{"formula": "CH2CO* dissociation to CH2C* + O* at the (111) surface of platinum", "xc": "RPBE//rev-vdW-DF2", "forward activation barrier from the adsorbed reactant [eV]": 2.53, "TS energy vs. gas-phase reactant [eV]": 1.44}
{"formula": "the reaction MoHO2Br* → MoO2Br* + H* on Mo(110)", "xc": "RPBE//rev-vdW-DF2", "forward activation barrier from the adsorbed reactant [eV]": 0.42}
{"formula": "AlH2F* dissociation to AlHF* + H* at the (0001) surface of ruthenium", "xc": "r2SCAN+rVV10//rev-vdW-DF2", "remark": "the same calculation in rev-vdW-DF2 missed its lab check", "forward activation barrier from the adsorbed reactant [eV]": 0.08, "TS energy vs. gas-phase reactant [eV]": -3.94}
{"formula": "the reaction cyclo[CH(SiCl3)CHCHCHCH]* → (Cp)* + SiCl3* on Si-terminated C49-TiSi2(021) (axes a < c < b)", "xc": "r2SCAN+rVV10//rev-vdW-DF2", "remark": "the same calculation in rev-vdW-DF2 missed its lab check; a much lower path may exist; DFT didn't follow the whole path", "forward activation barrier from the adsorbed reactant [eV]": 1.52, "TS energy vs. gas-phase reactant [eV]": 0.15}
{"formula": "the reaction AlH(CH3)2F* → AlH(CH3)2* + F* on Al-terminated RuAl(100)", "xc": "RPBE//rev-vdW-DF2", "forward activation barrier from the adsorbed reactant [eV]": 0.41}
{"formula": "breakdown of Co(CH2CHCH2)(CO) already adsorbed on Co/Si-terminated CoSi(100) into Co(CO)* and CH2CHCH2*", "xc": "RPBE//rev-vdW-DF2", "remark": "the saddle has no imaginary mode on a rigid slab", "forward activation barrier from the adsorbed reactant [eV]": 0.81}
{"formula": "IrCl(CO)3* dissociation to Ir(CO)3* + Cl* on Si-terminated IrSi(011) (cell axes ordered b < a < c)", "xc": "RPBE//rev-vdW-DF2", "remark": "it probably has a faster way to split", "forward activation barrier from the adsorbed reactant [eV]": 0.55, "TS energy vs. gas-phase reactant [eV]": -1.03}
{"formula": "the reaction CF3CO* → CCF3* + O* on Ir(111)", "xc": "r2SCAN+rVV10//rev-vdW-DF2", "remark": "the same calculation in rev-vdW-DF2 missed its lab check", "forward activation barrier from the adsorbed reactant [eV]": 1.47}
{"formula": "elementary step cyclo[CH(SiH)CHCHCHCH]* → cyclo[CH(Si)CHCHCHCH]* + H* on the Ni/Si-terminated NiSi(111) surface", "xc": "optB88-vdW//rev-vdW-DF2", "remark": "the same calculation in rev-vdW-DF2 missed its lab check; the saddle is mainly another motion than the bond's breaking", "forward activation barrier from the adsorbed reactant [eV]": 0.55}
{"formula": "H atom transfer from adsorbed CH3NH to the Si-terminated NiSi2(111) surface, leaving CH3N*", "xc": "optB88-vdW//rev-vdW-DF2", "remark": "the same calculation in rev-vdW-DF2 missed its lab check", "forward activation barrier from the adsorbed reactant [eV]": 1.66}
{"formula": "reaction Al(C2H5)2(Cp)* → Al(C2H5)(Cp)* + C2H5* on Al/Ir-terminated IrAl(110)", "xc": "rev-vdW-DF2", "remark": "this method missed its lab check", "forward activation barrier from the adsorbed reactant [eV]": 0.49, "TS energy vs. gas-phase reactant [eV]": -2.81}
{"formula": "SiI2N(CH3)2* → N(CH3)2* + SiI2* on Si-terminated TaSi2(10-12)", "xc": "RPBE//rev-vdW-DF2", "forward activation barrier from the adsorbed reactant [eV]": 0.68}
{"formula": "the reaction MoOCl4* → MoCl4* + O* on Si-terminated tetragonal MoSi2(112)", "xc": "r2SCAN+rVV10//rev-vdW-DF2", "remark": "the same calculation in rev-vdW-DF2 missed its lab check; the surface itself rearranges; an earlier saddle may be higher; it probably has a faster way to split; only an estimate, as no saddle converged; further bonds break past the saddle", "forward activation barrier from the adsorbed reactant [eV]": 0.14, "TS energy vs. gas-phase reactant [eV]": -3.13}
{"formula": "the reaction SiBr3Cl* → SiBr3* + Cl* on Si-terminated Mo3Si(110)", "xc": "rev-vdW-DF2", "remark": "this method missed its lab check; DFT didn't follow the whole path", "forward activation barrier from the adsorbed reactant [eV]": 0.19, "TS energy vs. gas-phase reactant [eV]": -0.44}
{"formula": "BH* dissociation to B* and H* on the W(110) surface", "xc": "RPBE//rev-vdW-DF2", "forward activation barrier from the adsorbed reactant [eV]": 0.58}
{"formula": "SiCl2I* dissociation to SiClI* + Cl* on Si-terminated PtSi(011) (cell axes ordered b < a < c)", "xc": "RPBE//rev-vdW-DF2", "forward activation barrier from the adsorbed reactant [eV]": 0.66}
{"formula": "the reaction SiI3OH* → SiI2OH* + I* on Si-terminated tetragonal WSi2(112)", "xc": "r2SCAN+rVV10//rev-vdW-DF2", "remark": "the same calculation in rev-vdW-DF2 missed its lab check", "forward activation barrier from the adsorbed reactant [eV]": 0.31, "TS energy vs. gas-phase reactant [eV]": -0.58}
{"formula": "elementary step CH3CNCH3* → CH3NCCH2* + H* at the Al/Ni-terminated (110) surface of NiAl", "xc": "optB88-vdW//rev-vdW-DF2", "remark": "the same calculation in rev-vdW-DF2 missed its lab check", "forward activation barrier from the adsorbed reactant [eV]": 1.06}
{"formula": "H atom transfer from adsorbed SiHN(CH3)2 to the Si-terminated CoSi2(111) surface, leaving SiN(CH3)2*", "xc": "optB88-vdW//rev-vdW-DF2", "remark": "the same calculation in rev-vdW-DF2 missed its lab check", "forward activation barrier from the adsorbed reactant [eV]": 0.69}
{"formula": "C2H2* → 2 CH* on Zn-precovered Rh(111) (15.9 Zn/nm²)", "case": "1.01 nm² cell", "xc": "r2SCAN+rVV10//rev-vdW-DF2", "remark": "the same calculation in rev-vdW-DF2 missed its lab check on clean surfaces' barriers; the saddle has no imaginary mode on a rigid slab; the slab's lower magnetic state isn't used", "forward activation barrier from the adsorbed reactant [eV]": 2.34, "reverse activation barrier from the separately adsorbed products [eV]": 0.29, "TS energy vs. gas-phase reactant [eV]": 1.41}
{"formula": "Ta(HF)(NH)F2* dissociation into Ta(NH)F2* + HF* on the nitrogen-terminated (10-11) surface of ε-TaN", "xc": "r2SCAN+rVV10//rev-vdW-DF2", "remark": "the same calculation in rev-vdW-DF2 missed its lab check; freeing the products takes more than this barrier; a reactant or product has no intact minimum", "forward activation barrier from the adsorbed reactant [eV]": 0.24}
{"formula": "AlH2Cl* dissociation to AlHCl* + H* at the (111) surface of copper", "xc": "optB88-vdW//rev-vdW-DF2", "remark": "the same calculation in rev-vdW-DF2 missed its lab check", "forward activation barrier from the adsorbed reactant [eV]": 0.06, "TS energy vs. gas-phase reactant [eV]": -1.48}
{"formula": "splitting of surface-bound CHCHCHCHCC into surface-bound CCHCHCHCC and one hydrogen adatom on the (001) face of beta-Mo2N terminated by molybdenum and nitrogen", "xc": "optB88-vdW//rev-vdW-DF2", "remark": "the same calculation in rev-vdW-DF2 missed its lab check", "forward activation barrier from the adsorbed reactant [eV]": 0.63}
{"formula": "I atom transfer from adsorbed AlBrI3 to the Al-terminated Al3Ti(110) surface, leaving AlBrI2*", "xc": "optB88-vdW//rev-vdW-DF2", "remark": "the same calculation in rev-vdW-DF2 missed its lab check", "forward activation barrier from the adsorbed reactant [eV]": 0.78}